| Crystal | Case | Theory | Remark | Result |
|---|---|---|---|---|
| a Si dangling bond (backed by three O) near the interface of SiO2 on Si(001) (model 2) | 2.6 Å into the amorphous SiO2 from interface 1, total charge 0, reaction: Si-F + H2O → Si-OH + HF | r²SCAN | one path at one site in one model; not checked against measurements | IS energy vs. isolated neutral passivated site + H2O(g) -0.29 eV; energy of the transition state with respect to a lone neutral passivated site and a free H2O molecule 1.25 eV; ΔE of the final state (reference: passivated site alone at q = 0 and free H2O) 0.44 eV |
| Ga dangling bond back-bonded to three N atoms near the Al2O3/Al0.25Ga0.75N(0001) interface | 0.9 Å into the Al0.25Ga0.75N from interface 1, the Ga face, (0001), of Al0.25Ga0.75N against Al2O3, total charge 0, reaction: among the atoms of Ga-F + H2O, a step that breaks Ga-F, O-Al, Al-F and O-H and forms O-H, Al-O and Al-F | HISS | one path at one site in one model; the reactants have a lower arrangement; not checked against measurements | IS energy vs. isolated neutral passivated site + H2O(g) 0.68 eV |